First-principles data

crystal, space group, system, functional, result
orthorhombic MoCo2, "Cmcm, #63", under 5 GPa pressure, LDA, density of states within about 0.2 eV of the Fermi level 1.116 states/eV per atom
monoclinic AlSbSe3, "C2/m, #12", -, MACE-MPA-0+D3(BJ) (machine-learned potential), shear modulus (Hill average) 10.37 GPa; Young's modulus (Hill average) 27.38 GPa; Poisson's ratio (Hill average) 0.321
orthorhombic WP2, -, ε_biax = +1% in the (001) plane, PET-OMAD-S (machine-learned potential), "energy relative to the unstrained cell 3.098 meV/atom; mean in-plane stress, positive in tension 3.449 GPa"
trigonal TlCdBiCl6, "P312, #149", -, r2SCAN, lowest optical phonon at the zone centre (negative if imaginary) 25.29 cm⁻¹; mean electronic relative permittivity 3.401; long-wavelength refractive index (mean over directions) 1.844; birefringence (extraordinary less ordinary index) -0.079
antiperovskite Lu3AlC, -, -, PET-MAD-S 1.6 (machine-learned potential), volume 20.7 Å³ per atom
RuAl2, Fddd, at 2 GPa, PBEsol, longest distance from Ru to its first shell of neighbours 2.707 Å; change in volume -1.080 %
orthorhombic In3Al2As2Bi3, "Imm2, #44", lattice parameters set to In3Al2As2Sb3 values, PBEsol, calculated band gap 0.00 eV
Sc4B2SbTe, P-6m2, -, HSE06, density of states within about 0.2 eV of the Fermi level 0.547 states/eV per atom